DFT results

When the (112̄3) facet of Ir₃B [#167] is calculated with DFT-r2SCAN, the work function is 5.5 eV.
We ran r2SCAN+U on Mo₂GaO₆ [#7] and found that its shear modulus is 106 GPa and its Young's modulus is 277 GPa.
When CrTeBr [#109] is calculated with r2SCAN+rVV10, the net magnetic moment is 1.0 μB/atom.
When TlAgCd2O4 [P4/mmm] is calculated with DFT-r2SCAN, the density is 9.28 g/cm³, the cohesive energy is 3.12 eV/atom and the states at Fermi level is 0.231 per eV per atom.
When Dy2PdGeO6 [P-4m2] is calculated with DFT-r2SCAN (remark: 4f moments left out), the net magnetic moment is 0.0 μB/atom.
When BeMgTe₂ [#122] is calculated with DFT-HSE06 (remark: with a line 90% as strong at 409 cm⁻¹), the strongest infrared line in HSE06 is 436 cm⁻¹.
We ran DFT-r2SCAN on AlGaK₂S₄ [#82] and found that its net magnetic moment is 0.0 μB/atom.
When Eu2Y2Se5 [C2/m] is calculated with DFT-r2SCAN, the formation energy is -2.2 eV/atom.
We ran DFT-HSE06 on MgGeAs2 [I-42d] and found that its calculated band gap is 1.6 eV.
We ran DFT-r2SCAN on CoLi₂ [#166] and found that its net magnetic moment is 0.0 μB/atom.
When ZnSeF₆ [#148] is calculated with r2SCAN+rVV10, the density is 3.88 g/cm³, the energy above competing phases is 13 meV/atom and the cohesive energy is 3.33 eV/atom.
We ran DFT-r2SCAN on Ti₅Si₃ (pentatitanium trisilicide) [#193] and found that its formation energy is -0.8 eV/atom. In experiments on it, the formation enthalpy is -0.7513 eV/atom (hexagonal).
When Sc8Ti10N21 [C2/m] is calculated with DFT-r2SCAN, the shear modulus is 124 GPa and the Young's modulus is 306 GPa.
When Cu₂Pd₃Ni [#123] is calculated with DFT-r2SCAN, the calculated band gap is 0.0 eV.
We ran DFT-r2SCAN on RuTi₂Zr [#216] and found that its largest atomic moment is 1.32 μB, its magnetisation is 0.47 T, its size of the spin polarisation at Fermi level is 14 % and its lead of parallel spins over the best other order is 15 meV per magnetic atom.
We ran DFT-r2SCAN on Al₄Mo₃B₂ [#5] and found that its net magnetic moment is 0.0 μB/atom.